First-principles data

Compound	Space group	Method	Result
VMo2TaS8	P3m1	hybrid DFT (HSE06)	calculated energy band gap 0.0 eV
KLaSeTe	No. 160	hybrid DFT (HSE06)	formation energy -1.9 eV per atom